{"compound": "ReB2-type RuB₂", "method": "r2SCAN-L", "DOS within ~0.2 eV of EF [states/eV per atom]": 0.390}
{"compound": "YZnNiGe₂", "space_group": "I-4m2, tetragonal", "method": "HSE06", "DOS within ~0.2 eV of EF [states/eV per atom]": 0.174}